Computed values

Within r2SCAN+rVV10//rev-vdW-DF2, the CH3C(CH3)O(a) → CH3CCH3(a) + O(a) step on the C49-TiSi2(021) slab terminated by Si (bulk cell with a < c < b) (remark: the same calculation in rev-vdW-DF2 missed its lab check) is found to have an energy of the transition state relative to the gas-phase reactant of -1.05 eV.